the TaIrO4 (100) surface (#12) (5.9 Å film) was studied in PBEsol, where its ionization potential (IP) equals 6.4 eV.
Ag2F5 (C2/c) was studied in r2SCAN (remark: doubtful: it relaxed to a cell whose proportions differ from the given one's by over 8%), where its ΔEf equals -1.2 eV per atom.
the Zr3O2 (10-11) surface (#167) (11.5 Å film) was studied in r²SCAN+D3(BJ), where its work function φ equals 2.9 eV.
Within r²SCAN+SOC, the neutral platinum vacancy (VPt) (site 1 of 5) in WPt14Pd (#123) (32-atom cell) is found to have a DOS near EF (about ±0.4 eV) of 1.107 states/eV per atom.
Zn3Sn2O7 (#36) was studied in DSH, where its theoretical largest spacing between adjacent energy levels near the Fermi level equals 4.086 eV and its theoretical electronic gap between occupied and empty levels equals 4.086 eV.
Within vdW-DF2, the CoAg2Al2 (110) surface (#107) (14.6 Å film) (remark: doubtful) is found to have a work function φ of 4.9 eV.
Vanadium replacing hafnium in Hf2ZrTiSe8 (#10) (1 in 6) was studied in r²SCAN+rVV10 (remark: doubtful: the moment doesn't fit the electron count, so bands are partly filled on this k-mesh), where its total spin magnetic moment of the cell equals 1.464 Bohr magnetons and its highest spin magnetic moment among all atomic sites equals 1.577 Bohr magnetons.
Within r2SCAN, P substituting for O (site 3 of 4) in Cu2SO5 (C2/m) (1 in 20) is found to have a total spin magnetic moment of the cell of 5 Bohr magnetons and a highest spin magnetic moment among all atomic sites of 0.693 Bohr magnetons.
The (010) surface of Hg3STe2 (Cmc21) (7.7 Å film) was studied in TASK, where its EA equals 3.9 eV.
Within PBEsol, the neutral yttrium vacancy (VY) (site 2 of 3) in Y5SiSe5 (#2) (33-atom cell, from the pure elements) (remark: doubtful: it relaxed to a cell whose proportions differ from the given one's by over 8%) is found to have an E_f of 4.1 eV.
Within HSEsol, the (110) surface of V4MnAl (P4/mmm) (4.2 Å film) (remark: doubtful: it includes the strain energy of another functional's geometry) is found to have an E_surf of 2.7 J m⁻².
Cadmium replacing mercury (CdHg) (site 2 of 4) in BeHg2Te3 (#1) (1 in 8) was studied in r2SCAN, where its lattice constant a equals 4.415 Å, its b equals 7.728 Å, its lattice parameter c equals 11.73 Å, its avg. dopant–NN distance (4 neighbors) equals 2.812 Å and its relative change in mean atomic volume equals -0.031 %.
Within PBEsol, the Ra2LuMoO6 (110) surface (#225) (8.9 Å film) is found to have a work function φ of 3.0 eV.
Within PET-OMat-S (machine-learned potential), CoNi2Cu2Al5 (#99) is found to have a bulk modulus K of 142 GPa.
Cs4Rb4ZnHgBi4 (C2/m) was studied in LDA (remark: doubtful: the gap is so narrow that the bands may be inverted), where its conduction-band effective mass equals 0.21 m₀.
BiSb3Se4Te2 (Cm) was studied in r²SCAN+rVV10, where its conduction-band effective mass equals 0.12 m₀.
Lithium replacing zinc (LiZn) in a sheet of zinc molybdenum oxide (ZnMoO4) (1 in 6) was studied in HSE06 (remark: doubtful), where its total spin magnetic moment of the cell equals 1 Bohr magnetons.
The (11-20) surface of SnHgS2 (P-3m1) (10.9 Å film) was studied in PBEsol, where its work function φ equals 4.7 eV.
Within r²SCAN+rVV10+SOC, barium replacing strontium (BaSr) in SrPt3P (#12) (1 in 6) (remark: doubtful: it includes the strain energy of another functional's geometry) is found to have a ΔE_sub of 0.4 eV.
Within LDA, MgCd2Zn3S6 (#157) is found to have a hole conductivity effective mass (directional harmonic mean) of 0.439 m₀.
Within LDA, Bi substituting for Ta (next to 4 Ta and 12 V) in HfTa3V8 (P3m1) (16.7% Bi) is found to have a DOS near EF (about ±0.4 eV) of 1.217 states/eV per atom.
Within PET-OMat-S (machine-learned potential), Br substituting for S (site 2 of 2) in MgCu2SiS3Se (Cm) (1 in 12) is found to have a ΔE_sub of 1.3 eV.
The (110) surface of Pd5Sn (Cmme) (6.8 Å film) was studied in PBEsol, where its E_surf equals 1.5 J m⁻².
Within PBEsol, the (11-20) surface of Fe6Co (R-3) (15.7 Å film) is found to have a magnetic moment per atom of 2.3 μB per atom.
Within PBEsol, lead replacing antimony (PbSb) in ZrRhSb (#216) (12.5% Pb) is found to have a theoretical largest spacing between adjacent energy levels near the Fermi level of 1.148 eV and a theoretical electronic gap between occupied and empty levels of 0.000 eV.
the CrGe2 (001) surface (#62) (8.2 Å film) was studied in PBEsol, where its mean distance to the closest neighbouring atom equals 2.481 Å, its slab thickness between the outermost nuclei equals 6.608 Å and its shortest nearest-neighbor distance equals 2.469 Å.
HfTaS2Se2 (#8) was studied in HSE06+D3(BJ) (remark: doubtful: it includes the strain energy of another functional's geometry), where its ΔEf equals -1.3 eV per atom.
Within PBEsol, Ni substituting for Pd (next to 12 Cu) in Pd3Cu7 (P-1) (1 in 9) is found to have a ΔE_sub of 0.6 eV.
The neutral oxygen vacancy (VO) (next to 1 Al and 2 Nb) in aluminum orthoniobate (AlNbO4) (#18) (24-atom cell) was studied in DD-RSH-CAM, where its theoretical largest spacing between adjacent energy levels near the Fermi level equals 2.898 eV and its theoretical electronic gap between occupied and empty levels equals 1.648 eV.
the LaCoPdSb2 (110) surface (#129) (4.5 Å film) was studied in vdW-DF2, where its DOS near EF (about ±0.2 eV) equals 0.784 states/eV per atom.
Within rev-vdW-DF2, Hf2Fe2IrRhAlIn (I212121) (remark: doubtful: it includes the strain energy of another functional's geometry) is found to have a ΔEf of -0.6 eV per atom.
Within r2SCAN, selenium replacing iodine (SeI) (site 1 of 2) in CsRb2YI6 (#146) (1 in 18) is found to have a total spin magnetic moment of the cell of 1 Bohr magnetons and a highest spin magnetic moment among all atomic sites of 0.542 Bohr magnetons.